Calculated properties

[r²SCAN+D3(BJ)-ATM] Pd3CuSn4 intermetallic (space group P-3m1): volume = 19 Å^3/atom
[r2SCAN] WMoN2 (space group P3m1): volume = 12 Å^3/atom
[PET-MAD-S 1.6 (machine-learned potential)] zinc indium aluminum sulfide ZnInAlS4 (space group R3m): volume = 20 Å^3/atom
[PBEsol] WTaSeTe3 (space group Pm): volume = 24 Å^3/atom
[PET-OMat-S (machine-learned potential)] zirconium titanium niobium boride ZrTiNb2B8 (space group Cmmm): volume = 9 Å^3/atom
[PET-OMAD-S (machine-learned potential)] MgZn3S3Se (space group R3m): volume = 21 Å^3/atom
[r2SCAN] Zr2NiPtGe2 (space group P-4m2): volume = 18 Å^3/atom
[PBEsol+D3(BJ)] RbKH2In2B2P4O18 (space group P1): volume = 12 Å^3/atom